Computed values

diffused junction in Si (N_As = 4×10²⁰ cm⁻³ in a 25 nm starting layer, substrate N_B = 3×10¹⁷ cm⁻³, T_anneal = 1250 °C, t_anneal = 0.0015 s) was studied in VASP (LDA), where its drive-in equals 1.74 nm, its sheet resistance equals 239 Ω/sq, its slope at the junction equals 0.275 nm/decade and its active dopant at the surface equals 22.2 10¹⁹ cm⁻³.